The reaction HfCpCl3 → Hf(C5H5)Cl2* + Cl* (HfCpCl3 = trichloro(cyclopentadienyl)hafnium) at a full inhibitor layer of aniline (bound by aniline → C6H6N* + ½ H2; 1.9 per nm²) on clean (0001) facet of Ru (1.57 nm² supercell, gas pressure 10 Pa) was studied in transition-state theory on r2SCAN+rVV10 (remark: not checked against measurements; an unconfirmed saddle; the inhibitors move aside, over an unknown barrier; the product can fall back, so it assumes a further step that takes 1 s; with estimated vibrations), where its log10 of the net turnover frequency in s⁻¹ at 150 °C, neglecting competing reactions equals -16.0, its log10 of the net turnover frequency in s⁻¹ at 250 °C, neglecting competing reactions equals -12.8 and its log10 of the net turnover frequency in s⁻¹ at 350 °C, neglecting competing reactions equals -10.6. The reaction [C6H5N]H* + HfCl4 → [C6H5N]HfCl3* + HCl at a full inhibitor layer of aniline (bound by aniline + OH* → C6H6N* + H2O; 4.5 per nm²), less one molecule per cell, on amorphous Al2O3 with 7.2 OH per nm² (1.11 nm² cell, gas at 10 Pa) was studied in transition-state theory on rev-vdW-DF2//r2SCAN+rVV10 (remark: not checked against measurements; one patch of a glass that a learned potential made; the slab has a lower form; with estimated vibrations), where its log10 of the net turnover frequency in s⁻¹ at 150 °C, neglecting competing reactions equals -7.1, its log10 of the net turnover frequency in s⁻¹ at 250 °C, neglecting competing reactions equals -5.7 and its log10 of the net turnover frequency in s⁻¹ at 350 °C, neglecting competing reactions equals -4.8. Within transition-state theory on optB88-vdW//r2SCAN+rVV10, the reaction OH* + BuCCH → C6H9* + H2O (BuCCH = 1-hexyne) on OH-terminated amorphous HfO<sub>2</sub> (6.7 OH nm⁻²) (1.19 nm² supercell, gas pressure 10 Pa) (remark: r2SCAN+rVV10 missed its lab check on sticking probabilities; one patch of a glass that a learned potential made) is found to have a log10 of the net turnover frequency in s⁻¹ at 150 °C, neglecting competing reactions of -3.7, a log10 of the net turnover frequency in s⁻¹ at 250 °C, neglecting competing reactions of -2.4, a log10 of the net turnover frequency in s⁻¹ at 350 °C, neglecting competing reactions of -1.6 and a log10 of the net turnover frequency in s⁻¹ at 450 °C, neglecting competing reactions of -1.1. Within transition-state theory on optB88-vdW//r2SCAN+rVV10, the reaction O-H* + Ru(EtCp)2 → O-Ru(EtCp)* + EtCpH (Ru(EtCp)2 = bis(ethylcyclopentadienyl)ruthenium) at a full inhibitor layer of aniline (bound by aniline + OH* → C6H6N* + H2O; 3.9 per nm²), less one molecule per cell, on OH-terminated amorphous Ta<sub>2</sub>O<sub>5</sub> (4.7 OH nm⁻²) (1.27 nm² supercell, gas pressure 10 Pa) (remark: not checked against measurements; crowded by its periodic images; from a constrained structure, not a true saddle; one patch of a glass that a learned potential made; the product can fall back, so it assumes a further step that takes 1 s; the slab has a lower form; with estimated vibrations) is found to have a log10 of the net turnover frequency in s⁻¹ at 150 °C, neglecting competing reactions of -15.3, a log10 of the net turnover frequency in s⁻¹ at 250 °C, neglecting competing reactions of -13.3 and a log10 of the net turnover frequency in s⁻¹ at 350 °C, neglecting competing reactions of -10.4. The reaction N-H* + Ru(tmm)(CO)3 → N-Ru(CO)3(tmm·H)* (Ru(tmm)(CO)3 = tricarbonyl(trimethylenemethane)ruthenium) at a full inhibitor layer of dichlorodimethylsilane (bound by SiMe2Cl2 + H* → SiC2H6Cl* + HCl; 2.6 per nm²), less one molecule per cell, on amorphous Si<sub>3</sub>N<sub>4</sub>, surface groups: 4.3 NH<sub>2</sub>/nm² + 4.3 NH/nm² (1.16 nm² supercell, gas pressure 10 Pa) was studied in transition-state theory on ωB97M-V//r2SCAN+rVV10 (remark: not checked against measurements; from a constrained structure, not a true saddle; its edge-sharing tetrahedra may be unusually reactive; one patch of a glass that a learned potential made; the product can fall back, so it assumes a further step that takes 1 s; the slab has a lower form; the true top may be higher; with estimated vibrations), where its log10 of the net turnover frequency in s⁻¹ at 150 °C, neglecting competing reactions equals -12.6, its log10 of the net turnover frequency in s⁻¹ at 250 °C, neglecting competing reactions equals -12.7 and its log10 of the net turnover frequency in s⁻¹ at 350 °C, neglecting competing reactions equals -12.9. The reaction HfCp2Me2 → Hf(C5H5)2Me* + Me* (HfCp2Me2 = bis(cyclopentadienyl)dimethylhafnium) on clean (110) facet of W (1.13 nm² supercell, gas pressure 10 Pa) was studied in transition-state theory on optB88-vdW//r2SCAN+rVV10 (remark: r2SCAN+rVV10 missed its lab check on sticking probabilities; the adsorbed molecule has a nearly broken bond; the product can fall back, so it assumes a further step that takes 1 s), where its log10 of the net turnover frequency in s⁻¹ at 150 °C, neglecting competing reactions equals -10.3, its log10 of the net turnover frequency in s⁻¹ at 250 °C, neglecting competing reactions equals -8.1, its log10 of the net turnover frequency in s⁻¹ at 350 °C, neglecting competing reactions equals -6.7 and its log10 of the net turnover frequency in s⁻¹ at 450 °C, neglecting competing reactions equals -5.6. Within transition-state theory on HSE06-D3(BJ)//r2SCAN+rVV10, the reaction O-H* + SiPh(OMe)3 → O-SiPh(OMe)2* + MeOH (SiPh(OMe)3 = trimethoxy(phenyl)silane) on methylated a-SiO<sub>2</sub> slab modeling SiOCH, bearing 2.8 Si-CH<sub>3</sub> groups and 1.4 OH groups per nm² (1.45 nm² supercell, gas pressure 10 Pa) (remark: r2SCAN+rVV10 missed its lab check on sticking probabilities; one patch of a glass that a learned potential made; the slab may have a lower form) is found to have a log10 of the net turnover frequency in s⁻¹ at 150 °C, neglecting competing reactions of -6.6, a log10 of the net turnover frequency in s⁻¹ at 250 °C, neglecting competing reactions of -6.2, a log10 of the net turnover frequency in s⁻¹ at 350 °C, neglecting competing reactions of -5.9 and a log10 of the net turnover frequency in s⁻¹ at 450 °C, neglecting competing reactions of -5.6. Within transition-state theory on r2SCAN+rVV10, the reaction HfCl4 → HfCl3* + Cl* at a full inhibitor layer of ethanol (bound by EtOH → C2H5O* + ½ H2; 5.9 per nm²), less one molecule per cell, on clean (110) facet of Mo (1.54 nm² supercell, gas pressure 10 Pa) (remark: not checked against measurements; from a constrained structure, not a true saddle; its electronic state is in doubt; the inhibitors move aside, over an unknown barrier; the product can fall back, so it assumes a further step that takes 1 s; the reference layer relaxed to a lower form; the top may be a constrained point on the way into the layer; with estimated vibrations) is found to have a log10 of the net turnover frequency in s⁻¹ at 150 °C, neglecting competing reactions of -3.1, a log10 of the net turnover frequency in s⁻¹ at 250 °C, neglecting competing reactions of -4.7 and a log10 of the net turnover frequency in s⁻¹ at 350 °C, neglecting competing reactions of -6.1. Within transition-state theory on optB88-vdW//r2SCAN+rVV10, the reaction [C4H12NSi]* + Mo(NMe2)4 → NMe2* + [C4H12NSi]Mo(NMe2)3* (Mo(NMe2)4 = tetrakis(dimethylamido)molybdenum) at a full inhibitor layer of bis(dimethylamino)dimethylsilane (bound by SiMe2(NMe2)2 → SiC4H12N* + C2H6N*; 1.1 per nm²), less one molecule per cell, on bare (100) face of TiN (1.78 nm² supercell, gas pressure 10 Pa) (remark: not checked against measurements; from a constrained structure, not a true saddle; the final products' energy is unknown; with estimated vibrations) is found to have a log10 of the net turnover frequency in s⁻¹ at 150 °C, neglecting competing reactions of -57.9, a log10 of the net turnover frequency in s⁻¹ at 250 °C, neglecting competing reactions of -44.3 and a log10 of the net turnover frequency in s⁻¹ at 350 °C, neglecting competing reactions of -35.1. Within transition-state theory on optB88-vdW//r2SCAN+rVV10, the reaction Ge-H* + SiH2Cl2 → Ge-SiH2Cl* + HCl on H/Si<sub>0.5</sub>Ge<sub>0.5</sub>(100)-(2×1) (two H per dimer, one on each atom) (1.22 nm² supercell, gas pressure 10 Pa) (remark: r2SCAN+rVV10 missed its lab check on sticking probabilities; one random arrangement of the alloy; with estimated vibrations) is found to have a log10 of the net turnover frequency in s⁻¹ at 150 °C, neglecting competing reactions of -13.9, a log10 of the net turnover frequency in s⁻¹ at 250 °C, neglecting competing reactions of -11.1, a log10 of the net turnover frequency in s⁻¹ at 350 °C, neglecting competing reactions of -9.2 and a log10 of the net turnover frequency in s⁻¹ at 450 °C, neglecting competing reactions of -7.8. The reaction O-H* + Zr(NMe2)4 → O-Zr(NMe2)3* + HNMe2 (Zr(NMe2)4 = tetrakis(dimethylamido)zirconium) at a full inhibitor layer of (dimethylamino)trimethylsilane (bound by SiMe3(NMe2) + H* → SiC3H9* + C2H7N; 3.0 per nm²), less one molecule per cell, on hydroxylated m-ZrO<sub>2</sub>(-111) with 4.5 × 10¹⁴ bridging OH/cm² (1.33 nm² supercell, gas pressure 10 Pa) was studied in transition-state theory on r2SCAN+rVV10 (remark: not checked against measurements; a higher saddle may lie on the way; an unconfirmed saddle; with estimated vibrations), where its log10 of the net turnover frequency in s⁻¹ at 150 °C, neglecting competing reactions equals 1.0, its log10 of the net turnover frequency in s⁻¹ at 250 °C, neglecting competing reactions equals -0.3 and its log10 of the net turnover frequency in s⁻¹ at 350 °C, neglecting competing reactions equals -1.3. The reaction BuSH → SBu* + H* (by S-H scission; BuSH = butanethiol) on Cu<sub>2</sub>O(100) with bridging OH at an areal density of 5.6/nm², standing in for copper's native oxide (1.43 nm² supercell, gas pressure 10 Pa) was studied in transition-state theory on optB88-vdW//r2SCAN+rVV10 (remark: r2SCAN+rVV10 missed its lab check on sticking probabilities; the product can fall back, so it assumes a further step that takes 1 s; with estimated vibrations), where its log10 of the net turnover frequency in s⁻¹ at 150 °C, neglecting competing reactions equals 1.0, its log10 of the net turnover frequency in s⁻¹ at 250 °C, neglecting competing reactions equals 0.7, its log10 of the net turnover frequency in s⁻¹ at 350 °C, neglecting competing reactions equals -0.4 and its log10 of the net turnover frequency in s⁻¹ at 450 °C, neglecting competing reactions equals -2.2. The reaction [C4H9S]* + Ru(tmm)(CO)3 → [C4H9S]Ru(tmm)(CO)2* + CO (Ru(tmm)(CO)3 = tricarbonyl(trimethylenemethane)ruthenium) at a full inhibitor layer of diethyl sulfide (bound by Et2S → C4H9S* + ½ H2; 2.7 per nm²) on bare Cu(111) (1.48 nm² cell, gas at 10 Pa) was studied in transition-state theory on r2SCAN+rVV10 (remark: not checked against measurements; an unconfirmed saddle; the separated products may be too high; with estimated vibrations), where its log10 of the net turnover frequency in s⁻¹ at 150 °C, neglecting competing reactions equals -15.0, its log10 of the net turnover frequency in s⁻¹ at 250 °C, neglecting competing reactions equals -12.2 and its log10 of the net turnover frequency in s⁻¹ at 350 °C, neglecting competing reactions equals -10.4. The reaction MoO2Cl2 → MoO2Cl* + Cl* on (0001) surface of wurtzite CoO bearing 5.7 bridging OH groups per square nanometre, representing cobalt native oxide (1.40 nm² supercell, gas pressure 10 Pa) was studied in transition-state theory on optB88-vdW//r2SCAN+rVV10 (remark: r2SCAN+rVV10 missed its lab check on sticking probabilities; includes a rearrangement of the surface; other bonds change too; the product can fall back, so it assumes a further step that takes 1 s; this method nearly closes the oxide's gap), where its log10 of the net turnover frequency in s⁻¹ at 150 °C, neglecting competing reactions equals 1.5, its log10 of the net turnover frequency in s⁻¹ at 250 °C, neglecting competing reactions equals 1.4, its log10 of the net turnover frequency in s⁻¹ at 350 °C, neglecting competing reactions equals 1.2 and its log10 of the net turnover frequency in s⁻¹ at 450 °C, neglecting competing reactions equals 1.1.